* Mg₂CdO₃ (space group P3̄m1), temperature: 300: Boltzmann equation in the hybrid HSE06 mean lattice thermal conductivity at 300 K by the Boltzmann equation in HSE06 9.59 W/(m K), lattice thermal conductivity in its worst direction at 300 K by the Boltzmann equation in HSE06 7.20 W/(m K), ratio of the best direction's lattice thermal conductivity to the worst's at 300 K by the Boltzmann equation in HSE06 1.50, mean width of the phonons, as a share of their frequency, at 300 K by the Boltzmann equation in HSE06 2.05 %, share of the lattice thermal conductivity that is tunnelling between modes at 300 K by the Boltzmann equation in HSE06 4.30 %
* TmTh₂Pt₂AgSn₃ (space group P3m1): HSE06 (remark: 4f levels left out) theoretical band gap 0.55 eV
* Sc₂BC₂ (space group I4/mmm): PBEsol formation energy -0.62 eV/atom
* BaAg₄Cd (space group Cmmm), spin-orbit: if heavy: r2SCAN resistivity at 300 K of a square wire 8 nm wide in r2SCAN, with any correction for spin-orbit coupling 15.4 μΩ cm
* MgHg₃Se₄ (space group P4̄3m), temperature: 300: Boltzmann equation in PET-MAD, on a structure that the potential relaxed and DFT didn't mean width of the phonons, as a share of their frequency, at 300 K by the Boltzmann equation in a learned potential 11.70 %
* CsHg2NbMo2Te2Se4 (space group Cm): HSE06 theoretical band gap 1.09 eV
* Ti₄Ta₁₁ (space group C2/m): PBEsol bulk modulus 177 GPa
* tetratin triphosphide (space group R3̄m): PBEsol bulk modulus 61 GPa
* Be₂Nb₂O₇ (space group C2/c): HSE06 theoretical least direct gap 4.50 eV, theoretical band gap with spin-orbit coupling 4.31 eV, density 4.31 g/cm³, energy above competing phases 173 meV/atom
* CuMg₁₄AlO₁₆ (space group Pmmm): HSE06 theoretical band gap 2.67 eV
* Cs₃(P₂O₂F₁₀)(PF₆) (space group P1̄): r2SCANh theoretical least direct gap 6.19 eV, density 3.52 g/cm³, energy above competing phases 68 meV/atom
* ZnInPS (space group R3m): r2SCAN+rVV10 shear modulus 32 GPa, Young's modulus 84 GPa
* TiMoRe2 (space group R3m): r2SCAN density 14.25 g/cm³, cohesive energy 6.66 eV/atom, states at Fermi level 0.428 per eV per atom
* Na4Sn2Sb2IBr (space group R3m), temperature: 300: Boltzmann equation in PET-MAD, on a structure that the potential relaxed and DFT didn't mean width of the phonons, as a share of their frequency, at 300 K by the Boltzmann equation in a learned potential 9.62 %
* Sr₈Be₂GeSi₅O₁₆(BO₃)₄ (space group P2): r2SCAN volume 12.4 Å³/atom
* MnNiZn (space group Cmcm): r2SCAN shear modulus 41 GPa, Young's modulus 113 GPa